With optB88-vdW//rev-vdW-DF2, we obtain for Si-terminated CoSi₂(111) with an adlayer of CH₃ (surface cell area 1.12 nm²) (remark: not checked against measurements; the surface itself rearranges; the thin slab's top layer has slid) an average chemisorption or physisorption energy per adsorbate at 8.1 per nm², negative if bound of -2.45 eV, an average chemisorption or physisorption energy per adsorbate at 9.0 per nm², negative if bound of -2.24 eV and an average chemisorption or physisorption energy per adsorbate at 9.9 per nm², negative if bound of -2.07 eV.
With optB88-vdW//rev-vdW-DF2, we obtain for an adlayer of tmeda on Co/Si-terminated CoSi(100) (1.56 nm² cell, tmeda: tetramethylethylenediamine) (remark: not checked against measurements) an average chemisorption or physisorption energy per adsorbate at 0.6 per nm², negative if bound of -2.12 eV, an average chemisorption or physisorption energy per adsorbate at 1.3 per nm², negative if bound of -1.77 eV and an average chemisorption or physisorption energy per adsorbate at 2.6 per nm², negative if bound of -1.64 eV.
Calculations on adsorbed C₂H₄ on the (111) surface of iridium (surface cell area 1.03 nm²) with r2SCAN+rVV10//rev-vdW-DF2 yield an average chemisorption or physisorption energy per adsorbate at 1.0 per nm², negative if bound of -1.60 eV, an average chemisorption or physisorption energy per adsorbate at 1.9 per nm², negative if bound of -1.58 eV, an average chemisorption or physisorption energy per adsorbate at 2.9 per nm², negative if bound of -1.55 eV, an average chemisorption or physisorption energy per adsorbate at 3.9 per nm², negative if bound of -1.54 eV, an average chemisorption or physisorption energy per adsorbate at 4.8 per nm², negative if bound of -1.44 eV and an average chemisorption or physisorption energy per adsorbate at 5.8 per nm², negative if bound of -1.36 eV.
With rev-vdW-DF2, we obtain for an overlayer of CO on the Si-terminated hexagonal MoSi₂(101̄1) surface (surface cell area 1.07 nm²) (remark: not checked against measurements; the surface itself rearranges) an average chemisorption or physisorption energy per adsorbate at 11.2 per nm², negative if bound of -0.71 eV.
Calculations on Si-terminated NbSi₂(101̄2) with an adlayer of CH₃ (surface cell area 1.53 nm²) with optB88-vdW//rev-vdW-DF2 (remark: not checked against measurements) yield an average chemisorption or physisorption energy per adsorbate at 0.7 per nm², negative if bound of -2.48 eV, an average chemisorption or physisorption energy per adsorbate at 2.6 per nm², negative if bound of -2.45 eV, an average chemisorption or physisorption energy per adsorbate at 3.9 per nm², negative if bound of -2.44 eV and an average chemisorption or physisorption energy per adsorbate at 5.2 per nm², negative if bound of -2.44 eV.
With rev-vdW-DF2, we obtain for adsorbed NO on the (101̄5) surface of ruthenium (surface cell area 1.35 nm²) an average chemisorption or physisorption energy per adsorbate at 0.7 per nm², negative if bound of -3.22 eV, an average chemisorption or physisorption energy per adsorbate at 3.0 per nm², negative if bound of -3.08 eV, an average chemisorption or physisorption energy per adsorbate at 4.4 per nm², negative if bound of -3.01 eV, an average chemisorption or physisorption energy per adsorbate at 5.9 per nm², negative if bound of -2.97 eV, an average chemisorption or physisorption energy per adsorbate at 7.4 per nm², negative if bound of -2.87 eV and an average chemisorption or physisorption energy per adsorbate at 8.9 per nm², negative if bound of -2.81 eV.
Calculations on adsorbed CH₃ on the (110) surface of molybdenum (surface cell area 1.12 nm²) with rev-vdW-DF2 yield an average chemisorption or physisorption energy per adsorbate at 10.7 per nm², negative if bound of -1.98 eV.
With RPBE//rev-vdW-DF2, we obtain for adsorbed AlF on the (211) surface of rhodium (surface cell area 1.07 nm²) (remark: not checked against measurements; lies above a mixture of thinner and denser layers in rev-vdW-DF2) an average chemisorption or physisorption energy per adsorbate at 3.7 per nm², negative if bound of -3.33 eV, an average chemisorption or physisorption energy per adsorbate at 6.6 per nm², negative if bound of -3.36 eV, an average chemisorption or physisorption energy per adsorbate at 7.5 per nm², negative if bound of -3.29 eV, an average chemisorption or physisorption energy per adsorbate at 9.4 per nm², negative if bound of -3.26 eV, an average chemisorption or physisorption energy per adsorbate at 12.2 per nm², negative if bound of -3.10 eV and an average chemisorption or physisorption energy per adsorbate at 13.1 per nm², negative if bound of -3.02 eV.
Calculations on an adlayer of N(CH3)3 on W(110) (1.14 nm² cell) with optB88-vdW//rev-vdW-DF2 yield an average chemisorption or physisorption energy per adsorbate at 0.9 per nm², negative if bound of -1.28 eV, an average chemisorption or physisorption energy per adsorbate at 1.8 per nm², negative if bound of -1.20 eV, an average chemisorption or physisorption energy per adsorbate at 2.6 per nm², negative if bound of -1.05 eV and an average chemisorption or physisorption energy per adsorbate at 3.5 per nm², negative if bound of -0.92 eV.
With rev-vdW-DF2, we obtain for Al-terminated Al₃Ti(110) with an adlayer of CH₃ (surface cell area 1.4 nm²) (remark: not checked against measurements; at best metastable in rev-vdW-DF2) an average chemisorption or physisorption energy per adsorbate at 7.1 per nm², negative if bound of -1.91 eV, an average chemisorption or physisorption energy per adsorbate at 8.6 per nm², negative if bound of -1.85 eV and an average chemisorption or physisorption energy per adsorbate at 10.0 per nm², negative if bound of -1.76 eV.
With optB88-vdW//rev-vdW-DF2, we obtain for C₆H₆ adlayer on the Ru/Si-terminated RuSi(110) surface (CsCl structure) (surface cell area 0.97 nm²) (remark: not checked against measurements) an average chemisorption or physisorption energy per adsorbate at 1.0 per nm², negative if bound of -0.64 eV and an average chemisorption or physisorption energy per adsorbate at 2.1 per nm², negative if bound of -0.51 eV.
Calculations on the NO-covered Si-terminated HfSi(210) surface (cell axes b < c < a) (surface cell area 1.07 nm²) with r2SCAN+rVV10//rev-vdW-DF2 (remark: not checked against measurements; at best metastable in rev-vdW-DF2; may be too high, as it was run without spin) yield an average chemisorption or physisorption energy per adsorbate at 7.5 per nm², negative if bound of -2.72 eV.
With optB88-vdW//rev-vdW-DF2, we obtain for CO(ads) on δ-Ni₂Si(100), Ni termination, axes chosen so that b < a < c (surface cell area 1.05 nm²) (remark: not checked against measurements) an average chemisorption or physisorption energy per adsorbate at 11.5 per nm², negative if bound of -1.11 eV.
With RPBE//rev-vdW-DF2, we obtain for Ni(111) with an adlayer of Zn atoms (surface cell area 0.85 nm²) (remark: not checked against measurements) an average chemisorption or physisorption energy per adsorbate at 1.2 per nm², negative if bound of -1.06 eV, an average chemisorption or physisorption energy per adsorbate at 11.8 per nm², negative if bound of -1.19 eV, an average chemisorption or physisorption energy per adsorbate at 14.2 per nm², negative if bound of -1.20 eV, an average chemisorption or physisorption energy per adsorbate at 16.5 per nm², negative if bound of -1.14 eV and an average chemisorption or physisorption energy per adsorbate at 18.9 per nm², negative if bound of -1.10 eV.
Calculations on adsorbed CO on the (0001) surface of cobalt (surface cell area 0.85 nm²) with RPBE//rev-vdW-DF2 (remark: not checked against measurements; a forced packing, past saturation) yield an average chemisorption or physisorption energy per adsorbate at 15.3 per nm², negative if bound of -0.54 eV.
Calculations on an adlayer of AlF on Al-terminated γ-TiAl(110) (1.37 nm² cell) with rev-vdW-DF2 (remark: not checked against measurements) yield an average chemisorption or physisorption energy per adsorbate at 0.7 per nm², negative if bound of -2.10 eV, an average chemisorption or physisorption energy per adsorbate at 2.2 per nm², negative if bound of -2.05 eV, an average chemisorption or physisorption energy per adsorbate at 4.4 per nm², negative if bound of -2.08 eV, an average chemisorption or physisorption energy per adsorbate at 8.8 per nm², negative if bound of -2.07 eV and an average chemisorption or physisorption energy per adsorbate at 9.5 per nm², negative if bound of -2.06 eV.
With r2SCAN+rVV10//rev-vdW-DF2, we obtain for an adlayer of AlF on Al/Ni-terminated NiAl(110) (0.94 nm² cell) (remark: not checked against measurements) an average chemisorption or physisorption energy per adsorbate at 1.1 per nm², negative if bound of -2.72 eV, an average chemisorption or physisorption energy per adsorbate at 8.5 per nm², negative if bound of -3.00 eV, an average chemisorption or physisorption energy per adsorbate at 9.6 per nm², negative if bound of -2.99 eV and an average chemisorption or physisorption energy per adsorbate at 10.7 per nm², negative if bound of -2.96 eV.
Calculations on CO overlayer on θ-CuAl₂(001) with Al termination (surface cell area 1.46 nm²) with rev-vdW-DF2 (remark: not checked against measurements; the surface itself rearranges; at best metastable in rev-vdW-DF2; lies above a mixture of thinner and denser layers in rev-vdW-DF2) yield an average chemisorption or physisorption energy per adsorbate at 8.2 per nm², negative if bound of -0.83 eV and an average chemisorption or physisorption energy per adsorbate at 13.7 per nm², negative if bound of -0.57 eV.
Calculations on an adlayer of CO on Si-terminated C54-TiSi2(111) (1.36 nm² cell) with optB88-vdW//rev-vdW-DF2 (remark: not checked against measurements; the surface itself rearranges) yield an average chemisorption or physisorption energy per adsorbate at 8.8 per nm², negative if bound of -0.80 eV, an average chemisorption or physisorption energy per adsorbate at 11.0 per nm², negative if bound of -0.71 eV and an average chemisorption or physisorption energy per adsorbate at 13.2 per nm², negative if bound of -0.61 eV.
Calculations on adsorbed AlCl on the (111) surface of copper (surface cell area 0.9 nm²) with r2SCAN+rVV10//rev-vdW-DF2 (remark: not checked against measurements; at best metastable in rev-vdW-DF2) yield an average chemisorption or physisorption energy per adsorbate at 8.9 per nm², negative if bound of -2.86 eV.
Calculations on a layer of C₆H₆ adsorbed on the (001) face of beta-Mo₂N terminated by both molybdenum and nitrogen (surface cell area 1.08 nm²) with optB88-vdW//rev-vdW-DF2 (remark: not checked against measurements) yield an average chemisorption or physisorption energy per adsorbate at 0.9 per nm², negative if bound of -2.49 eV and an average chemisorption or physisorption energy per adsorbate at 1.9 per nm², negative if bound of -2.51 eV.
Calculations on an adlayer of NO on Si-terminated ZrSi2(021) (axes c < a < b) (0.92 nm² cell) with optB88-vdW//rev-vdW-DF2 (remark: not checked against measurements; the surface itself rearranges; at best metastable in rev-vdW-DF2) yield an average chemisorption or physisorption energy per adsorbate at 2.2 per nm², negative if bound of -2.92 eV, an average chemisorption or physisorption energy per adsorbate at 7.6 per nm², negative if bound of -2.62 eV and an average chemisorption or physisorption energy per adsorbate at 10.9 per nm², negative if bound of -2.39 eV.
With r2SCAN+rVV10//rev-vdW-DF2, we obtain for CO adlayer on the Si-terminated WSi₂(112) surface (tetragonal phase) (surface cell area 1.24 nm²) (remark: not checked against measurements; at best metastable in rev-vdW-DF2; a forced packing, past saturation) an average chemisorption or physisorption energy per adsorbate at 12.9 per nm², negative if bound of -0.38 eV.
Calculations on CH₃-covered Al/Sc-terminated Al₃Sc(111) (surface cell area 1.16 nm²) with optB88-vdW//rev-vdW-DF2 (remark: not checked against measurements) yield an average chemisorption or physisorption energy per adsorbate at 0.9 per nm², negative if bound of -2.14 eV, an average chemisorption or physisorption energy per adsorbate at 3.4 per nm², negative if bound of -2.17 eV, an average chemisorption or physisorption energy per adsorbate at 5.2 per nm², negative if bound of -2.09 eV, an average chemisorption or physisorption energy per adsorbate at 6.9 per nm², negative if bound of -2.05 eV, an average chemisorption or physisorption energy per adsorbate at 8.6 per nm², negative if bound of -1.93 eV and an average chemisorption or physisorption energy per adsorbate at 10.3 per nm², negative if bound of -1.86 eV.
With optB88-vdW//rev-vdW-DF2, we obtain for Si-terminated NiSi₂(111) with an adlayer of NO (surface cell area 1.15 nm²) (remark: not checked against measurements; the surface itself rearranges; at best metastable in rev-vdW-DF2; lies above a mixture of thinner and denser layers in rev-vdW-DF2) an average chemisorption or physisorption energy per adsorbate at 9.5 per nm², negative if bound of -1.93 eV, an average chemisorption or physisorption energy per adsorbate at 11.3 per nm², negative if bound of -1.91 eV and an average chemisorption or physisorption energy per adsorbate at 12.2 per nm², negative if bound of -1.73 eV.
With rev-vdW-DF2, we obtain for Al-terminated RuAl(100) with an adlayer of AlCl (surface cell area 1.07 nm²) (remark: not checked against measurements; lies above a mixture of thinner and denser layers in rev-vdW-DF2) an average chemisorption or physisorption energy per adsorbate at 1.9 per nm², negative if bound of -1.94 eV.